Computed values

1. Hf₄AuZnC₂ in P6̄m2, #187: PET-OMAD-S (machine-learned potential) GH 65.83 GPa, modulus of elasticity (Hill average) 170.5 GPa, elastic modulus C11 246.9 GPa, elastic modulus C12 94.59 GPa, elastic modulus C13 87.93 GPa, elastic modulus C33 217.2 GPa
2. Ni₃RuCo₄Si₃Ge in Pm, #6: PET-OMat-S (machine-learned potential) GH 83.78 GPa, modulus of elasticity (Hill average) 221.3 GPa, largest normal-mode wavenumber at the simulation cell's Brillouin-zone center 412.1 cm-1, energy relative to the composition-weighted average of Ru₄Co₄Si₃Ge and Ni₄Co₄Si₃Ge in their Pm forms 7.275 meV/atom, Poisson's ratio (Voigt–Reuss–Hill average) 0.321, longitudinal sound velocity vl (polycrystalline) 6.234 km s⁻¹
3. Cu₁₂AlGe₃ in Im3̄m, #229: PET-OMAD-S (machine-learned potential) GH 38.20 GPa, modulus of elasticity (Hill average) 104.2 GPa, largest normal-mode wavenumber at the simulation cell's Brillouin-zone center 288.2 cm-1, energy relative to the composition-weighted average of Cu₃Ge and Cu₃Al in their Pm3̄m forms -0.366 meV/atom, Poisson's ratio (Voigt–Reuss–Hill average) 0.363, longitudinal sound velocity vl (polycrystalline) 4.549 km s⁻¹
4. Na₂AgI₂Cl in Immm, #71: r2SCAN GH 10.28 GPa, modulus of elasticity (Hill average) 26.82 GPa, energy relative to the composition-weighted average of Na₂AgCl₃ and Na₂AgI₃ in their Immm forms 7.045 meV/atom, Poisson's ratio (Voigt–Reuss–Hill average) 0.304, longitudinal sound velocity vl (polycrystalline) 2.933 km s⁻¹, vt (polycrystal) 1.556 km s⁻¹
5. CsRbPdH4 in P-4n2: PBEsol GH 5.56 GPa, modulus of elasticity (Hill average) 14.72 GPa, largest normal-mode wavenumber at the simulation cell's Brillouin-zone center 1854 cm-1, energy relative to the composition-weighted average of Cs₂PdH₄ and Rb₂PdH₄ in their P42/mnm forms 5.530 meV/atom, Poisson's ratio (Voigt–Reuss–Hill average) 0.322, longitudinal sound velocity vl (polycrystalline) 2.441 km s⁻¹
6. Y₂CoZn in P4/mmm, #123: MACE-MPA-0 (machine-learned potential) GH 34.94 GPa, modulus of elasticity (Hill average) 90.23 GPa, elastic modulus C11 129.9 GPa, elastic modulus C12 45.19 GPa, elastic modulus C13 51.20 GPa, elastic modulus C33 97.91 GPa
7. Sr₆Sn₂O in P3̄m1, #164: r2SCAN GH 19.13 GPa, modulus of elasticity (Hill average) 47.78 GPa, elastic modulus C11 70.04 GPa, elastic modulus C12 14.76 GPa, elastic modulus C13 11.31 GPa, elastic modulus C33 71.00 GPa
8. TaPt in P4/nmm, #129: EAM (force field) (remark: doubtful: it relaxed to a cell whose proportions differ from the given one's by over 8%) GH 44.76 GPa, modulus of elasticity (Hill average) 124.6 GPa, elastic modulus C11 215.1 GPa, elastic modulus C12 175.0 GPa, elastic modulus C13 180.2 GPa, elastic modulus C33 219.7 GPa